First-principles data

V2CrMn3 (space group R-3m) was studied in PET-OMat-S (machine-learned potential), where its volume equals 12.0 Å³/atom.

Sr2PtGe (space group R3m) was studied in HSE06, where its volume equals 34.7 Å³/atom.

Within PBEsol+DMFT, NbGeO4 (space group Cmmm) (-2% (001) biaxial strain) is found to have a largest lasting moment of a d shell in the paramagnet of 0.172 μB, a largest instantaneous moment of a d shell of 1.435 μB and a mass enhancement of the quasiparticles of 1.169.

C4H4N6S2 (space group C2/c) (at 8 GPa) was studied in rVV10 (remark: doubtful: two programs disagree under rVV10), where its electron effective mass equals 2.72 m_e.